Crystal; Symmetry; Case; experiment; Functional; Computed band gap [eV]
monoclinic RhAg₂SiSe₅; C2/m; -; -; r2SCAN+rVV10; 0.6
orthorhombic ScF₃; P222₁; -; -; DD-r2SCANH; 11.2
orthorhombic GeSiN₂S; Pca2₁; -; -; r2SCAN+rVV10; 3.4
tetragonal Hf₂Si; I4/mcm; -; -; HSE06 hybrid DFT; 0.0
CaIn2TiO6; Pc; -; -; r2SCAN meta-GGA; 2.6
tetragonal WCu₄O₅; I4; -; -; r2SCAN meta-GGA; 1.2
cubic Ni₃Mn₄As₄; P-43m; -; -; r2SCAN meta-GGA; 0.0
orthorhombic CrMn₂S₃; Ibam; -; -; HSE06 hybrid DFT; 2.9
tetragonal CdCu₂SiS₄; I-42m; -; CdCu2SiS4 (orthorhombic, Pmn21): band gap = 2.45 eV; HSE06 hybrid DFT; 2.4
triclinic TiInO; P1; -; -; r2SCAN meta-GGA; 0.0
Cu3Ga2P4; P-4m2; no spin; -; r2SCAN+rVV10; 0.0
orthorhombic Al₂MgO₄; C222₁; -; -; r2SCAN meta-GGA; 4.8